Computed values

We ran LDA on Al12As9SbP2 in Pm, monoclinic (remark: doubtful: it includes the strain energy of another functional's geometry) and found that its E_mix (ref. Al4As3Sb and Al4As3P, both Pmm2) is 3.778 meV per atom.